DFT results

When cubic BaTiO3 (Pm-3m) (-0.5% uniaxial strain along [110]) is calculated with DFT-r2SCAN (remark: doubtful), the hole effective mass m<sub>h</sub>* harmonically averaged over directions is 1.188 m0.

When HfZrS4 (P21/m) is calculated with HSE06@PBE, the calculated E<sub>g</sub>^dir is 2.125 eV.

When hexagonal Cu<sub>2</sub>TeSe (P-6m2) (-3% biaxial strain in the (0001) plane) is calculated with DFT-PBE, the mean atomic volume is 18.8 A^3/atom.

When orthorhombic MgAl (Imma) is calculated with PET-OMAD-S (machine-learned potential), the mean atomic volume is 18.9 A^3/atom.

When monoclinic IrNi<sub>3</sub>Si<sub>4</sub> (Cc) (+0.8% uniaxial strain along [001]) is calculated with GFN1-xTB (tight binding), the strain-induced change in total energy is 0.410 meV per atom and the tension-positive uniaxial stress is 0.938 GPa.

We ran DFT (LDA) on zinc-blende AlP (F-43m) and found that its calculated band gap is 1.41 eV. Experimentally, it has a band gap of 2.45 eV (300 K, indirect).

When a sheet of BiInSeTe2 is calculated with DFT-r2SCAN, the calculated band gap is 0.66 eV.

We ran DFT-PBE on cubic MoOs<sub>2</sub>Al (Fm-3m) and found that its density of states within about 0.2 eV of the Fermi energy is 0.615 states/eV per atom, its mean Fermi speed is 3.545 10⁵ m/s, its G<sub>VRH</sub> is 116.5 GPa, its modulus of elasticity (Hill average) is 307.2 GPa, its elastic stiffness constant C<sub>11</sub> is 399.4 GPa and its elastic stiffness constant C<sub>12</sub> is 223.8 GPa.

We ran DFT-PBEsol on an atomically thin sheet of FeRhO<sub>4</sub> (on the lattice of FeCoO4) and found that its calculated band gap is 0.00 eV.

We ran PW91 on ZrW5N6 (P-31m) (-1% uniaxial strain along [1-100]) and found that its calculated band gap is 0.00 eV.

When fluorite TiO2 (Fm-3m) is calculated with DFT-PBEsol, the bulk elastic modulus is 270 GPa. In experiments on TiO2 (phase not stated), the bulk modulus is 214 GPa (adiabatic).

We ran PET-OMAD-S (machine-learned potential) on rhombohedral Al<sub>2</sub>PSb (R3m) (-0.8% biaxial strain in the (11-20) plane) (remark: without LO-TO splitting) and found that its highest Γ-point phonon frequency is 417 cm-1.

We ran PBE+D3(BJ) on monoclinic Cs<sub>2</sub>SnPbCl<sub>3</sub>Br<sub>3</sub> (Pm) (at 1.5 GPa) and found that its mean atomic volume is 34.4 A^3/atom.

We ran DFT-r2SCAN on orthorhombic ZrNb<sub>3</sub>O<sub>8</sub> (Pmmm) (remark: doubtful: it includes the strain energy of another functional's geometry) and found that its formation energy from the elements is -2.86 eV per atom.

When tetragonal ZrSiTe (P4/nmm) is calculated with DFT-PBE, the density is 5.965 g/cm^3, the nearest-neighbor distance averaged over all atoms is 2.792 angstrom, the a is 3.691 angstrom, the lattice parameter c is 10.09 angstrom and the average Si-site bond length (8 nearest neighbors) is 2.716 angstrom. Experimentally, it has a density of 6.309 g/cm³ (tetragonal, X-ray density from lattice parameters) and a = 3.69, c = 9.496 Å (tetragonal, single crystal).

We ran DFT-PBEsol on hexagonal Ni<sub>3</sub>CuIn<sub>2</sub> (P-6m2) and found that its a is 4.269 angstrom, its lattice parameter c is 5.218 angstrom, its density is 9.463 g/cm^3, its nearest-neighbor distance averaged over all atoms is 2.507 angstrom, its shortest bond length from In to its first coordination sphere is 2.465 angstrom and its largest In–ligand distance in the first coordination shell is 2.792 angstrom.

We ran DFT-PBEsol on SrSi2 (P4132) and found that its lowest zone-center optical phonon frequency (negative if imaginary) is 61.99 cm-1.

We ran DFT-PBE on trigonal TaWMoC<sub>3</sub> (P3m1) and found that its formation energy from the elements is -0.11 eV per atom.

When cubic In<sub>4</sub>AsN<sub>3</sub> (P-43m) (+1.5% uniaxial strain along [111]) is calculated with SCAN, the mean atomic volume is 18.4 A^3/atom.

When trigonal Mg<sub>3</sub>SeTe<sub>2</sub> (P3m1) is calculated with DFT-PBEsol, the electron band mass is 0.19 m0.

When trigonal Au<sub>2</sub>AgIn (P3m1) is calculated with SevenNet-l3i5 (machine-learned potential), the mean atomic volume is 19.5 A^3/atom.

When trigonal Fe<sub>3</sub>Co<sub>2</sub>Ni (P-3m1) (+2.25% biaxial strain in the (0001) plane) is calculated with DFT-PBE, the density of states within about 0.2 eV of the Fermi energy is 1.204 states/eV per atom, the spin polarisation near the Fermi level is -74.24 % and the maximum local spin moment is 2.748 Bohr magnetons.

When an atomically thin sheet of TaS<sub>2</sub> is calculated with DFT-PBE (remark: without LO-TO splitting), the highest Γ-point phonon frequency is 364 cm-1.

When cubic NbTaMo<sub>2</sub> (Fm-3m) (-3% biaxial strain in the (001) plane) is calculated with r2SCAN+rVV10, the calculated band gap is 0.00 eV.